DFT results

Compound  System  Method  Remark  Segregation energy at the most favorable segregation site, referenced to the lowest-energy bulk Ir site (negative means segregation is favorable) [eV]
Mo segregated to the Σ11 (113)[1-10] symmetric tilt GB in face-centred cubic Ir  solute coverage of 1.17 nm⁻²  r²SCAN  this method missed its lab check; the solute's site lies off the boundary plane  -0.04